Simulation summary

Formula & System & Method & Remark & ¹⁷O C_Q [MHz] \\
\hline
low-density non-crystalline InGaZnO$_4$ (mass density 5.53 g/cm³) & O atom (bonded to 1 In, 1 Ga and 1 Zn; 2.55 Å from the defect) at an O vacancy (charge +2; the missing O was bonded to 2 Ga and 1 Zn; nearest metals Ga at 1.8 Å, Zn at 2.0 Å, Ga at 2.1 Å, Ga at 3.3 Å and Ga at 3.7 Å) & HSE06 on r2SCAN geometries & such values missed their lab check; a learned potential made the glass & 4.97 \\